First-principles data

With Stillinger-Weber (force field), we obtain for Hg7S2Se5 [R3m] a lowest ω_opt(Γ) (< 0 if imaginary) of 19.79 cm-1.

With PET-OMat-S (machine-learned potential), we obtain for GaAlNP [P3m1, no. 156] a lowest ω_opt(Γ) (< 0 if imaginary) of 108.7 cm-1.

With PET-OMat-S (machine-learned potential), we obtain for PtAg3CuAl3 [P4mm, no. 99] a lowest ω_opt(Γ) (< 0 if imaginary) of 47.70 cm-1.

Calculations on ordered CdSe0.2Te0.8 [I4/mmm, no. 139] with GGA-PBE yield a lowest ω_opt(Γ) (< 0 if imaginary) of -34.27 cm-1.

With rev-vdW-DF2, we obtain for InBNP [P-6m2, no. 187] a lowest ω_opt(Γ) (< 0 if imaginary) of -426.9 cm-1.

With GGA-PBEsol, we obtain for AgCu2Sn [F-43m, no. 216] a lowest ω_opt(Γ) (< 0 if imaginary) of 105.1 cm-1.

With SevenNet-0 (machine-learned potential), we obtain for IrVO3 [R3c, no. 161] (remark: not the ground state) a lowest ω_opt(Γ) (< 0 if imaginary) of 120.3 cm-1.

Calculations on TiHfCN [P4/mmm, no. 123] (under biaxial strain of -1% in the (001) plane) with PET-MAD-S 1.6 (machine-learned potential) yield a lowest ω_opt(Γ) (< 0 if imaginary) of 199.2 cm-1.

Calculations on LiVNCl [P-6m2, no. 187] with PET-OMat-S (machine-learned potential) yield a lowest ω_opt(Γ) (< 0 if imaginary) of -167.2 cm-1.

Calculations on Pb2CaMoO6 [Fm-3m, no. 225] (lattice fixed to that of Ba2CaMoO6) with GGA-PBEsol yield a lowest ω_opt(Γ) (< 0 if imaginary) of -191.4 cm-1.

Calculations on HfSiC2 [P63mc, no. 186] with GGA-PBEsol yield a lowest ω_opt(Γ) (< 0 if imaginary) of 45.76 cm-1.

Calculations on Si-III (under 1.5 GPa) with WC yield a lowest ω_opt(Γ) (< 0 if imaginary) of 148.2 cm-1.